Simulation summary

With vdW-DF-cx, we obtain for TiWSe4 (space group P2/m, #10) a density of states within about 0.2 eV of the Fermi energy of 0.583 states/eV per atom.
With optB88-vdW, we obtain for Li2CaZrAs4 (space group P4mm) (+1.5% biaxial strain in the (110) plane) a density of states within about 0.2 eV of the Fermi energy of 0.342 states/eV per atom, a strain energy per atom of 3.069 meV per atom and an avg. in-plane stress (+ = tension) of 1.663 GPa.
Calculations on ZrVNi2Si4 (space group P4mm, #99) with revTPSS yield a density of states within about 0.2 eV of the Fermi energy of 0.614 states/eV per atom, a spin polarization near the Fermi level of -1.18 % and a maximum site-projected spin moment of 0.260 μB.
Calculations on CePt4In (space group F-43m, #216) (ε_biax = -2% in the (001) plane) with PBEsol (remark: doubtful: the average over energy may be far from the value at the Fermi level itself, and can even change the other way) yield a density of states within about 0.2 eV of the Fermi energy of 0.752 states/eV per atom.